Computed values

r2SCAN gives a (131)-oriented Mg2VB5 surface in Cmcm a WF of 4.19 eV.

r2SCAN predicts that a (10-10)-oriented Y2AlC surface in P6_3/mmc has a WF of 2.37 eV.

r2SCAN gives a (201)-oriented HfZr2Ge surface in P4_2/n a WF of 3.54 eV.

r2SCAN predicts that a (21-31)-oriented CaNi2Rh3 surface in P6/mmm (spin-unpolarized) has a WF of 4.25 eV.

r2SCAN gives a (0001)-oriented Ti9Au2Si2C6 surface in R-3m a WF of 3.63 eV.

r²SCAN+D4 predicts that a (010)-oriented Nb2S surface in Cmcm has a WF of 4.15 eV.

r2SCAN predicts that a (0001)-oriented TiCo6Ge6 surface in P6/mmm has a WF of 4.96 eV.

r2SCAN gives the (100) surface of Fe3NiAl4 in Pmma a WF of 4.63 eV.

r2SCAN gives a (010)-oriented CuTiRuO6 surface in Pna2_1 a WF of 6.71 eV.

r2SCAN gives a (102)-oriented Sc2CoGa surface in P4/mmm a WF of 3.75 eV.

r²SCAN+rVV10 predicts that a (110)-oriented RuBi2 surface in Pnnm has a WF of 3.95 eV.

r2SCAN predicts that a (001)-oriented Li8Mg surface in I4/mmm has a WF of 3.07 eV.

PBEsol predicts that the (110) surface of PtAlSn in F-43m has a WF of 4.67 eV.

r2SCAN gives a (211)-oriented GdAl3 surface in Pm-3m a WF of 3.68 eV.

r2SCAN predicts that a (21-30)-oriented Mg2Cu3Si surface in P6_3/mmc has a WF of 4.05 eV.

r2SCAN gives the (110) surface of TaNb2O6 in P-421m a WF of 3.66 eV.